First-principles data

MgCdZnO3(11-20) surface (P3m1, trigonal), 6.3 Å slab by PBE -> surface energy 1.17 J/m2
YScInN3(010) surface (Imm2, orthorhombic), 4.7 Å slab by PET-OMAD-S (machine-learned potential) -> surface energy 0.95 J/m2
Mg2AgCuAs2 (P-4m2), (001) surface, 6.6 Å film by vdW-DF2 (remark: doubtful: it includes the strain energy of another functional's geometry) -> surface energy 0.41 J/m2
gupeiite (Fe3Si), (110) slab, 9.9 Å slab by MACE-MPA-0 (machine-learned potential) -> surface energy 2.15 J/m2
SnO2(0001) surface (P3121, trigonal), 10.4 Å slab by PBEsol -> surface energy 0.61 J/m2
NbRuAl2 (I-4m2), (100) surface, 3.9 Å film by rSCAN (remark: doubtful: it includes the strain energy of another functional's geometry) -> surface energy 1.77 J/m2
Ga2Ge2O7(001) surface (C2/c, monoclinic), 4.6 Å slab by SCAN (remark: doubtful: it includes the strain energy of another functional's geometry) -> surface energy 1.16 J/m2
B5N2P3 (Imm2), (010) surface, 14.8 Å film by LDA (remark: doubtful: it includes the strain energy of another functional's geometry) -> surface energy 2.15 J/m2
β-Si3N4 (P63/m), (0001) surface, 5.8 Å film by LDA (remark: doubtful: it includes the strain energy of another functional's geometry) -> surface energy 3.00 J/m2; vs measured: Si3N4 (phase not stated): mean surface energy 1.8 J/m² (clean powder surface)
NbSiC2 (P3m1), (11-20) surface, 8.0 Å film by optB88-vdW (remark: doubtful: it includes the strain energy of another functional's geometry) -> surface energy 2.12 J/m2
In2Ga2AlAs5 (R3m), (11-20) surface, 6.3 Å film by LDA (remark: doubtful: it includes the strain energy of another functional's geometry) -> surface energy 0.76 J/m2
TaRe (Cmmm), (100) surface, 6.3 Å film by LDA -> surface energy 3.84 J/m2